First-principles data

crystal, symmetry, theory, bulk modulus [GPa]
Ta5WMo6, Immm, PET-OMat-S (machine-learned potential), 232
Cs3Ag3As2, R-3m, PBEsol, 22
BaTaO3, Pm-3m, r2SCAN, 196
CaZn2AlSi, I-4m2, PET-OMAD-S (machine-learned potential), 68
Zr2NbSe6, C2/m, rVV10, 36
LaPd4Ge2, P42/mnm, PBEsol, 146
InAl2P2As, Cm, PBEsol, 75
SrCaRuH6, F-43m, WC, 55
Sc3Ru2Ga, P4/mmm, HSE06, 126
Sr3Ca3HfO8, C2/m, PBEsol, 100
NbPdGe, Pnma, r2SCAN, 188
K2FeRuS6, R3m, PET-OMat-S (machine-learned potential), 30
Pt3CuAl2, P4/mmm, PBEsol, 210
SiGeSb2Se6, R3, rev-vdW-DF2, 28
MgTi2Nb, P4/mmm, PBEsol, 84
La8SbAs4S3, R-3m, PBEsol, 74